PBE0 run on bixbyite In2O3 [Ia-3], Ga on In's site next to a vacancy of In finished: pairing energy for (Ga(In)-V(In))× from Ga(In)× + V(In)× (isolated defects minus complex) = 0.43 eV, pairing energy for (Ga(In)-V(In))′ from Ga(In)× + V(In)′ (isolated defects minus complex) = 0.35 eV, pairing energy for (Ga(In)-V(In))′′′ from Ga(In)× + V(In)′′′ (isolated defects minus complex) = 0.02 eV
r2SCAN run on alpha-Al2O3 [R-3c], La on Al's site next to La on Al's site finished: pairing energy for (La(Al)-La(Al))•• from La(Al)• + La(Al)• (isolated defects minus complex) = 0.17 eV, pairing energy for (La(Al)-La(Al))• from La(Al)× + La(Al)• (isolated defects minus complex) = 0.55 eV, pairing energy for (La(Al)-La(Al))× from La(Al)× + La(Al)× (isolated defects minus complex) = 0.25 eV